{"compound": "Au6PdPt", "space_group": "P4/mmm", "system": "-1.2% biaxial strain parallel to (001)", "method": "GGA-PBE", "electronic DOS in a window of about ±0.2 eV centered on the Fermi energy [states/eV per atom]": 0.427, "average in-plane stress (tensile positive) [GPa]": -1.015}
{"compound": "PdIrSi2", "space_group": "P21/m", "method": "LDA", "electronic DOS in a window of about ±0.2 eV centered on the Fermi energy [states/eV per atom]": 0.258}
{"compound": "double perovskite CoFeSr2O6", "space_group": "Fm-3m", "method": "GGA-PBE", "electronic DOS in a window of about ±0.2 eV centered on the Fermi energy [states/eV per atom]": 0.419, "electron spin polarization in an energy window around E_F [%]": -63.28, "maximum site-projected spin moment [μB]": 2.625}
{"compound": "BiNbN2Cl2", "space_group": "Cmmm", "method": "GGA-PBE", "remark": "doubtful: the k-mesh, or the interpolation on it, may be too coarse", "electronic DOS in a window of about ±0.2 eV centered on the Fermi energy [states/eV per atom]": 0.203}